| compound | case | functional | effective coordination number of Eu | mean bond length of Eu [Å] | effective coordination number of Hf | mean bond length of Hf [Å] | effective coordination number of O | mean bond length of O [Å] |
|---|---|---|---|---|---|---|---|---|
| polar orthorhombic (Pca21) HfO2 with Eu on 6.25% of the cation sites and compensating vacancies on 1.56% of the O sites | stress-free, one quasi-random Hf30Eu2O63 cell | r2SCAN+rVV10 | 6.4 | 2.303 | 6.7 | 2.129 | 3.4 | 2.134 |